First-principles data

Q: What does r2SCAN ΔSCF on r2SCAN+rVV10 geometries give for a surface Hf atom (bonded to 6 O, and to O of the adsorbate; 1.6 Å below the adsorbate-free surface's top heavy atom; one of 2 alike) beside intact adsorbed RuO4 on hydroxylated monoclinic HfO2(-111), with 2.3 terminal OH and 2.3 bridging OH per nm² (coverage 0.76 per nm²) (remark: its lab check passed, but had no case like this; its calibration, in a metal, may not carry over; less sure for a transition metal in a compound)?
A: The core-level Hf 4f7/2 binding energy (from the vacuum level of the adsorbate-free surface, calibrated to one measured line) is 21.30 eV.

Q: What does r2SCAN ΔSCF on r2SCAN+rVV10 geometries give for a Hf atom (in C6H17HfN2Se; bonded to 2 N and Se, and to 2 O of the surface) of the adsorbed product of the step O-Hf(NEtMe)3* + H2Se → O-Hf(NEtMe)2(SeH)* + HNEtMe (earlier: Hf(NEtMe)4 binds at O-H and loses NEtMe as HNEtMe) on (101) face of alpha-cristobalite SiO2 carrying 4.9 hydroxyls per square nanometre as single silanols (coverage 0.61 per nm²) (remark: its lab check passed, but had no case like this; its calibration, in a metal, may not carry over; the product may have lower forms; less sure for a transition metal in a compound)?
A: The core-level Hf 4f7/2 binding energy (from the vacuum level of the adsorbate-free surface, calibrated to one measured line) is 21.02 eV.

Q: What does r2SCAN ΔSCF on r2SCAN+rVV10 geometries give for a Hf atom (in Cl3Hf; bonded to 3 Cl, and to 3 O of the surface) of the adsorbed product of the step O-H* + HfCl4 → O-HfCl3* + HCl on hydroxylated monoclinic ZrO2(001), with 7.5 bridging OH per nm² (coverage 0.93 per nm²) (remark: its lab check passed, but had no case like this; its calibration, in a metal, may not carry over; the product may have lower forms; less sure for a transition metal in a compound)?
A: The core-level Hf 4f7/2 binding energy (from the vacuum level of the adsorbate-free surface, calibrated to one measured line) is 21.80 eV.

Q: What does PBEsol ΔSCF on r2SCAN+rVV10 geometries give for a Hf atom (in C3H9HfO3; bonded to 3 O, and to Si of the surface) of the adsorbed product of the step Si-H* + Hf(OMe)4 → Si-Hf(OMe)3* + MeOH on (2×1)-reconstructed Si(100) surface with each dimer atom capped by one H (coverage 0.85 per nm²) (remark: its lab check passed, but had no case like this; its calibration, in a metal, may not carry over; the product may have lower forms; less sure, as electrons probably drifted into a level that the hole pulls down; less sure for a transition metal in a compound)?
A: The core-level Hf 4f7/2 binding energy (from the vacuum level of the adsorbate-free surface, calibrated to one measured line) is 20.56 eV.

Task: estimate the r2SCAN ΔSCF on r2SCAN+rVV10 geometries result for a Hf atom (bonded to 3 N and 5 C) of gaseous (cyclopentadienyl)tris(dimethylamido)hafnium (HfCp(NMe2)3) (isolated molecule) (remark: its lab check passed, but lacked some of these elements; its calibration, in a metal, may not carry over; less sure for a transition metal in a compound).
Answer: core-level Hf 4f7/2 binding energy (from the vacuum level, calibrated to one measured line) 20.45 eV

Q: What does r2SCAN ΔSCF on r2SCAN+rVV10 geometries give for a Hf atom (in C9H17HfN2; bonded to 2 N and 5 C, and to N of the surface) of the adsorbed product of the step HfCp(NMe2)3 → Hf(C5H5)(NMe2)2* + NMe2* on clean (100)-oriented TiN surface (coverage 0.86 per nm²) (remark: its lab check passed, but had no case like this; the program warned about the relaxation's electronic state; its calibration, in a metal, may not carry over; the product may have lower forms; less sure for a transition metal in a compound)?
A: The core-level Hf 4f7/2 binding energy (from the Fermi level, calibrated to one measured line) is 15.61 eV.

Task: estimate the r2SCAN ΔSCF on r2SCAN+rVV10 geometries result for a Hf atom (in C6H18HfN3; bonded to 3 N, and to O of the surface) of the adsorbed product of the step O-H* + Hf(NMe2)4 → O-Hf(NMe2)3* + HNMe2 on Si0.5Ge0.5(100) with Si–OH and Ge–H on every dimer, alternating sides along the dimer row (coverage 0.82 per nm²) (remark: its lab check passed, but had no case like this; one random arrangement of the alloy; its calibration, in a metal, may not carry over; the product may have lower forms; less sure for a transition metal in a compound).
Answer: core-level Hf 4f7/2 binding energy (from the vacuum level of the adsorbate-free surface, calibrated to one measured line) 19.74 eV

Q: What does PBEsol ΔSCF on r2SCAN+rVV10 geometries give for a Hf atom (in C6H18HfN3; bonded to 3 N, and to 2 N of the surface) of the adsorbed product of the step N-H* + Hf(NMe2)4 → N-Hf(NMe2)3* + HNMe2 on non-crystalline Si3N4 functionalized with NH2 at 4.3 groups/nm² and NH at 4.3 groups/nm² (coverage 0.86 per nm²) (remark: its lab check passed, but had no case like this; one small patch, and a learned potential made the glass; the surface is metastable, as it has a lower form; its calibration, in a metal, may not carry over; the product may have lower forms; less sure for a transition metal in a compound)?
A: The core-level Hf 4f7/2 binding energy (from the vacuum level of the adsorbate-free surface, calibrated to one measured line) is 19.43 eV.

Q: What does HSE06 ΔSCF on r2SCAN+rVV10 geometries give for a Hf atom (bonded to 4 Cl, and to 2 As and Ga of the surface) of intact adsorbed HfCl4 on clean (110)-oriented GaAs surface (coverage 0.74 per nm²) (remark: its lab check passed, but had no case like this; its calibration, in a metal, may not carry over; less sure, as electrons probably drifted into a level that the hole pulls down; less sure for a transition metal in a compound)?
A: The core-level Hf 4f7/2 binding energy (from the vacuum level of the adsorbate-free surface, calibrated to one measured line) is 22.15 eV.

Task: estimate the PBEsol ΔSCF on r2SCAN+rVV10 geometries result for a Hf atom (in Cl3Hf; bonded to 3 Cl, and to 3 N of the surface) of the adsorbed product of the step N-H* + HfCl4 → N-HfCl3* + HCl on θ-TaN(0001), with a full layer of NH in the places of the next N (coverage 1.12 per nm²) (remark: its lab check passed, but had no case like this; an idealized termination; the slab is probably too thin, so it may be 0.4 eV off; its calibration, in a metal, may not carry over; the product may have lower forms; less sure for a transition metal in a compound).
Answer: core-level Hf 4f7/2 binding energy (from the Fermi level, calibrated to one measured line) 15.36 eV

Task: estimate the HSE06 ΔSCF on r2SCAN+rVV10 geometries result for a Hf atom (bonded to 4 Cl, and to 3 O of the surface) of intact adsorbed HfCl4 on Al2O3 (amorphous, 7.2 surface OH per nm²) (coverage 0.90 per nm²) (remark: its lab check passed, but had no case like this; one small patch, and a learned potential made the glass; the surface is metastable, as it has a lower form; its calibration, in a metal, may not carry over; a bond of the surface opens; less sure for a transition metal in a compound).
Answer: core-level Hf 4f7/2 binding energy (from the vacuum level of the adsorbate-free surface, calibrated to one measured line) 22.40 eV